## Pb₃SnS₂Se₂ (Cmmm), pressure: 6 GPa
optPBE-vdW results
remark: without LO-TO splitting
highest-frequency Γ mode without LO–TO splitting: 236 cm-1

## Ta₂TiSi₂C₅ (P3m1), -3% (112̄0) biaxial strain
DFT-PBEsol results
remark: without LO-TO splitting
highest-frequency Γ mode without LO–TO splitting: 798 cm-1

## Mo₂RuCu (Fm3̄m)
DFT-HSE06 results
remark: without LO-TO splitting
highest-frequency Γ mode without LO–TO splitting: 198 cm-1

## Ru2CoAl3 (P4/mmm)
DFT-PBEsol results
remark: without LO-TO splitting
highest-frequency Γ mode without LO–TO splitting: 387 cm-1

## Mo₃SSe₄Te (Cm), (100) biaxial strain, ε_∥ = -3.6%, ε_⊥ = 0
r2SCAN+D3(BJ) results
remark: without LO-TO splitting
highest-frequency Γ mode without LO–TO splitting: 415 cm-1

## LiFeF6 (R-3), +1.8% shear strain between [0001] and [11-20]
DFT-HSE06 results
remark: without LO-TO splitting
highest-frequency Γ mode without LO–TO splitting: 684 cm-1

## LiCdGaTe3 (Cm)
MACE-MPA-0 (machine-learned potential) results
remark: without LO-TO splitting
highest-frequency Γ mode without LO–TO splitting: 341 cm-1

## Ca₆SnO₈ (Fm3̄m), pressure: 3 GPa
DFT-PBEsol results
remark: without LO-TO splitting
highest-frequency Γ mode without LO–TO splitting: 529 cm-1

## TaZr₂TiN₄ (Pmm2)
SevenNet-l3i5 (machine-learned potential) results
remark: without LO-TO splitting
highest-frequency Γ mode without LO–TO splitting: 754 cm-1

## Ba2PtAgN (P4/mmm)
DFT-HSE06 results
remark: without LO-TO splitting
highest-frequency Γ mode without LO–TO splitting: 756 cm-1

## CsScTe₂ (Ama2)
DFT-r2SCAN results
remark: without LO-TO splitting
highest-frequency Γ mode without LO–TO splitting: 317 cm-1

## L12 TiPd3 (Pm-3m), -1.5% biaxial strain in the (111) plane
DFT-r2SCAN results
remark: without LO-TO splitting
highest-frequency Γ mode without LO–TO splitting: 237 cm-1